{"formula": "Ti4Pt3NiGe4", "sg": "R3m, no. 160", "xc": "LDA", "remark": "doubtful: it includes the strain energy of another functional's geometry", "formation energy per atom [eV/atom]": -0.8}